r2SCAN+rVV10 predicts that a (211) slab of Ga2SnTe [I-42d] has a surface energy of 0.6 J/m2. Experimentally, SrZnSnSe4 (orthorhombic) has a density of 5.009 g/cm³ (X-ray density). r²SCAN gives SrZnSnSe4 [Fdd2] a theoretical density of 4.91 g/cm3 and a cohesive energy Ec of 3.49 eV per atom. r²SCAN predicts that Sc2HfN [P3m1] has a formation energy from the elements of -1.1 eV per atom. derived from r2SCAN and from the RPA on formation and cohesion (on r2SCAN's orbitals) gives Zr2(CN2)N2 [P-3m1] an abs(ΔEf(RPA) − ΔEf(DFT)) of 0.18 eV per atom. r²SCAN gives the (20-25) surface of BeCO3 [R-3c] (remark: perhaps lowered by a distortion) a surface energy of 0.3 J/m2. r²SCAN predicts that a (0001) slab of ordered Hf0.25Ti0.75 [R-3m] has a surface energy of 1.9 J/m2. r²SCAN predicts that the (100) surface of Mn22GaB6 [Fm-3m] has a surface energy of 2.3 J/m2. HSE gives Sr2Mg3ZnP4 [P-3m1] a dE_g/d ln V of the lowest direct gap (HSE06) of 0.47 eV. As measured, DyFeO3 (Pnma) has a saturation magnetisation of 0.0128 T. r²SCAN gives dysprosium orthoferrite [R3c] (remark: 4f moments left out) a maximum local moment m_max of 3.76 μ_B, a magnetisation μ0M of 0.00 T and an energetic preference for ferromagnetism over the lowest-lying alternative ordering of -284.1 meV per magnetic atom. r²SCAN predicts that Y2Cu5Bi [Cmcm] has a theoretical density of 7.82 g/cm3, a decomposition energy ΔEd (compound minus competing phases) of 46 meV atom⁻¹, a cohesive energy Ec of 4.13 eV per atom and a DOS at EF of 0.40 per eV per atom. r2SCAN+rVV10 predicts that Pb5HfO8 [P2/m] has a magnetic moment of 0.0 Bohr magnetons per atom. r²SCAN gives Cu2RhTiO6 [P-1] a formation energy from the elements of -1.5 eV per atom.